tetragonal Ca2 La1 Mg3 (P4/mmm) was studied in DFT (PBEsol), where its average volume per atom equals 30.2 Å³/atom.
orthorhombic Fe5 Ge1 Ni6(001) (Immm) (10.5 Å film) was studied in hybrid DFT (HSE06), where its computed band gap equals 0.00 eV.
Within r2SCAN+SOC, a neutral Y interstitial in Y2Pt3CuGa4 (P-4m2) (30-atom cell) is found to have an electronic density of states near the Fermi level (within about 0.4 eV) of 0.445 states/eV per atom.
Within hybrid DFT (HSE06), a Mo-for-Si substitution (Mo_Si) in β-yttrium pyrosilicate (C2/m) (1 in 6) is found to have a computed largest eigenvalue gap in the neighborhood of the Fermi level of 3.251 eV, a computed HOMO-LUMO gap of 3.251 eV, a net magnetic moment of the simulation cell (spin only) of 2 μB and a max. atomic spin moment ms of 1.096 μB.
Within r2SCAN+rVV10, hexagonal Ca1 In1 Zn1 (P-62m) is found to have an average volume per atom of 23.5 Å³/atom.
Within DFT (PBEsol), monoclinic Al3 As4 In2 P1(010) (Cm) (8.2 Å film) is found to have a valence band maximum below the vacuum level of 5.30 eV.
Within DFT (PBEsol), trigonal Ni1 Pd1(11-20) (P3m1) (6.6 Å film) is found to have an electronic density of states near the Fermi level (within about 0.2 eV) of 1.606 states/eV per atom, a spin polarisation of the electronic states near the Fermi level of -65.46 % and a max. atomic spin moment ms of 0.881 μB.
Within AM05, a neutral Ga vacancy (5-fold site) in LaZnGa3 (P-1) (30-atom cell, from the pure elements) (remark: doubtful: it includes the strain energy of another functional's geometry) is found to have a formation energy of 1.32 eV.
Within DFT (r2SCAN), a Hf-for-Nb substitution (Hf_Nb) in monoclinic Fe2 Nb8 Pd1 Sb4 (C2) (1 in 16) is found to have an electronic density of states near the Fermi level (within about 0.4 eV) of 0.697 states/eV per atom.
Within DFT (r2SCAN), a Ba-for-La substitution (Ba_La) in tetragonal La1 P1 Pd5 (P4/mmm) (1 in 4) is found to have a unit-cell parameter a of 4.088 Å, a length of lattice vector c of 7.251 Å, an average of the 12 shortest interatomic distances from the doping site of 3.041 Å and a volumetric strain based on volume per atom of 0.993 %.
Within hybrid DFT (HSE06), a neutral missing Ti atom (v_Ti) (site 2 of 2) in monoclinic C5 O1 Ti6 (C2/m) (36-atom cell) is found to have an electronic density of states near the Fermi level (within about 0.4 eV) of 0.146 states/eV per atom.
An Ag-for-Cd substitution (Ag_Cd) (site 4 of 7) in monoclinic Cd7 S2 Se6 Zn1 (Pm) (1 in 14) was studied in r2SCAN+D3(BJ)-ATM, where its computed largest eigenvalue gap in the neighborhood of the Fermi level equals 1.004 eV and its computed HOMO-LUMO gap equals 0.000 eV.
Within DD-RSH-CAM, monoclinic Ge1 N2 O1 Ti1 (Cc) is found to have a computed largest eigenvalue gap in the neighborhood of the Fermi level of 5.077 eV and a computed HOMO-LUMO gap of 5.077 eV.
A neutral missing Ga atom (v_Ga) (12-fold site) in trigonal Ga5 Ir1 Sc3 (P31m) (27-atom cell) was studied in DFT (r2SCAN), where its electronic density of states near the Fermi level (within about 0.4 eV) equals 0.403 states/eV per atom.
Within DFT (r2SCAN), a Sb-for-Te substitution (Sb_Te) (site 2 of 2) in monoclinic ordered CdS0.2Te0.8 (Cm) (1 in 12) is found to have a computed largest eigenvalue gap in the neighborhood of the Fermi level of 0.816 eV and a computed HOMO-LUMO gap of 0.000 eV.
Within hybrid DFT (HSE06), a Sn-for-Si substitution (Sn_Si) (site 2 of 2) in triclinic ordered Pt2Ge0.2Si0.8 (P-1) (1 in 8) (remark: doubtful: it includes the strain energy of another functional's geometry) is found to have a substitution energy E_sub of 0.83 eV.
Within HISS, orthorhombic Br1 Cs2 I3 Sn1(100) (Immm) (14.4 Å film) is found to have a computed smallest valence-to-conduction band gap at the same k-point of 1.924 eV.
Within DFT (r2SCAN), BaMgGa4 (P6/mmm) is found to have an average volume per atom of 22.8 Å³/atom.
Within hybrid DFT (HSE06), a neutral missing Ge atom (v_Ge) (site 2 of 4) in rhombohedral Ge4 S2 Se3 Sn1 (R3m) (40-atom cell, from the pure elements) (remark: doubtful: it includes the strain energy of another functional's geometry) is found to have a formation energy of -0.07 eV.
Within SevenNet-l3i5 (machine-learned potential), hexagonal Al1 C2 P1 V4 (P-6m2) is found to have a stiffness matrix element C44 of 80.67 GPa, a Hill-averaged Poisson ratio of 0.334, a longitudinal wave velocity of the polycrystalline aggregate of 7.087 km/s, a transverse elastic wave velocity in the polycrystal of 3.537 km/s and a θD from the mean sound velocity of 523.1 K.
tetragonal Mn1 Ni3(100) (I4/mmm) (5.2 Å film) was studied in MEAM (force field) (remark: not the ground state), where its surface energy σ equals 1.90 J m⁻².
rhombohedral Au1 K5 P2(11-20) (R-3m) (5.6 Å film) was studied in HISS+SOC, where its valence band maximum below the vacuum level equals 1.69 eV.
orthorhombic Mg4 Sn3(001) (Immm) (11.3 Å film) was studied in hybrid DFT (HSE06), where its electronic density of states near the Fermi level (within about 0.2 eV) equals 0.362 states/eV per atom.
Within r2SCAN+D3(BJ), rhombohedral As4 B1 Ga2 In1(11-20) (R3m) (5.9 Å film) is found to have an EA of 4.42 eV.